r2SCAN+rVV10 run on bare m-ZrO2(-111) surface, surface O atom (bonded to 3 Zr, and to Si of the adsorbate; 0.6 Å below the adsorbate-free surface's top heavy atom) beside intact adsorbed SiH3(NiPr2), coverage 0.75 per nm² finished: smallest bond length d(O–Zr) = 2.26 Å, maximum bond distance r_max(O–Zr) = 2.36 Å, bond length between surface O and adsorbate Si = 1.71 Å